First-principles data

According to DFT-r2SCAN, Zn-for-Ti substitution in amorphous Ti42C17N41 (site average) (remark: not checked against measurements; a learned potential made the glass; some hops end in hardly any well; other atoms move most in some hops; sites were chosen for an easy hop of the host's atom) has an Em into a neighbouring V_Ti of 0.41 eV. At the RPBE on r2SCAN geometries level, Cu-for-Ti substitution in amorphous Ti42Si8N50 (site average) (remark: not checked against measurements; a learned potential made the glass; other atoms move most in some hops; some hops end in hardly any well; sites were chosen for an easy hop of the host's atom) shows an Em into a neighbouring V_Ti of 0.38 eV. According to PBEsol on r2SCAN geometries, Mo on Ti's site in amorphous Ti35Al15N50 (mean over sites) (remark: not checked against measurements; a learned potential made the glass; the electronic state varies in some hops; sites were chosen for an easy hop of the host's atom) has an Em into a neighbouring V_Ti of 0.87 eV.